Calculated properties

CrPt12Zn3 (P4/mmm), -1.5% biaxial strain in the (001) plane; WC; magnetization M 0.1 Bohr magnetons per atom
Ni5Si (Cmmm), spins alternating (100) planes; DFT (PBEsol); magnetization M 0.0 Bohr magnetons per atom
CrOCl (chromium(III) oxychloride), sheet, -0.5% in-plane uniaxial strain perpendicular to the shortest lattice vector; DFT (PBEsol); magnetization M 1.0 Bohr magnetons per atom
Ga₄Mn (Im3̄m, no. 229), biaxially strained by +2% in the (110) plane; HSE06 hybrid DFT (remark: not the ground state); magnetization M 0.2 Bohr magnetons per atom
CoNi₇ (Fm3̄m, no. 225), (001) biaxial strain, ε_∥ = -1.5%, ε_⊥ = 0; DFT-LDA; magnetization M 0.7 Bohr magnetons per atom
C10H8Cl2CuI2N2 (P-1), +1% uniaxial strain along [100]; r2SCAN meta-GGA; magnetization M 0.0 Bohr magnetons per atom
Co₂MnNi (I4̄m2, no. 119); r2SCAN meta-GGA; magnetization M 2.0 Bohr magnetons per atom
CoPt₂ (Immm, no. 71), moments alternating up-down-up-down; DFT (PBEsol); magnetization M 0.0 Bohr magnetons per atom
GdVO4 (I41/amd), -2.4% uniaxial strain along [001]; HSEsol; magnetization M 1.2 Bohr magnetons per atom
Cd₃Dy (I4/mmm, no. 139); r2SCAN meta-GGA; magnetization M 0.0 Bohr magnetons per atom
MoRb₄S₄ (P4̄3m, no. 215); AM05; magnetization M 0.2 Bohr magnetons per atom
Ca₂CuF₈ (C2/m, no. 12), biaxially strained by +3% in the (010) plane; r2SCAN meta-GGA; magnetization M 0.1 Bohr magnetons per atom
As₂CrMn (Pmn2₁, no. 31), biaxially strained by +1% in the (100) plane; HSEsol (remark: doubtful: it relaxed to a cell whose proportions differ from the given one's by over 8%); magnetization M 1.8 Bohr magnetons per atom
CoNi2Cu5 (C2/m); AM05; magnetization M 0.3 Bohr magnetons per atom
Li3CrO8 (I-42m); HSE06 hybrid DFT; magnetization M 0.1 Bohr magnetons per atom
IrMn₃ (Pm3̄m, no. 221); rSCAN; magnetization M 3.0 Bohr magnetons per atom
Co2Ag2Rh3 (Cm); DFT (PBEsol); magnetization M 0.7 Bohr magnetons per atom
FeMnS₃ (P2₁/m, no. 11); r2SCAN meta-GGA; magnetization M 0.8 Bohr magnetons per atom
Ni4Sn (R-3m), on the lattice of Cu4Sn; HSE06 hybrid DFT (remark: doubtful: the cell isn't fully relaxed); magnetization M 0.7 Bohr magnetons per atom
CrPRu (Pnma, no. 62), biaxially strained by +2.4% in the (001) plane; r2SCAN meta-GGA; magnetization M 0.0 Bohr magnetons per atom
Mn3Pt (Pm-3n), spins 120° order; DFT-LDA; magnetization M 0.0 Bohr magnetons per atom
AlCrF₆ (P4/mmm, no. 123), 120° magnetic spiral; r2SCAN meta-GGA; magnetization M 0.0 Bohr magnetons per atom
MoTlO4 (Cmmm); MS2; magnetization M 0.2 Bohr magnetons per atom
cubic perovskite barium nickelate (Pm3̄m, no. 221), using the SrNiO₃ cell parameters; HSE06 hybrid DFT (remark: doubtful); magnetization M 0.0 Bohr magnetons per atom
CrRh₃ (Pm3̄m, no. 221), +3.6% strain along the [111] axis, no transverse cell relaxation; DFT (PBEsol); magnetization M 0.3 Bohr magnetons per atom
MgNiO₆Sn₂ (R3, no. 146), AFM, alternating (0001) planes; r²SCAN50; magnetization M 0.0 Bohr magnetons per atom
KO₃Ru (P2₁/c, no. 14), biaxially strained by +1% in the (001) plane; HSE06 hybrid DFT (remark: doubtful: two programs disagree under PBEsol); magnetization M 0.2 Bohr magnetons per atom
Se₄SnV (C2/m, no. 12), using the VPtSe₄ cell parameters; r²SCAN+rVV10; magnetization M 0.2 Bohr magnetons per atom
O₅Pr₂S₂Zr₂ (I4/mmm, no. 139), pressure: 7.5 GPa; HSE06 hybrid DFT; magnetization M 0.4 Bohr magnetons per atom
CrMn₂Pt (Fm3̄m, no. 225), using the CrMn₂Co cell parameters; rSCAN (remark: doubtful); magnetization M 1.4 Bohr magnetons per atom
ClFeO₄W (Pmmn, no. 59), two-up, two-down spin sequence; r²SCAN+rVV10; magnetization M 0.0 Bohr magnetons per atom
Fe₈MnNi₃ (Pmmm, no. 47), pressure: 5 GPa; OFR2; magnetization M 2.2 Bohr magnetons per atom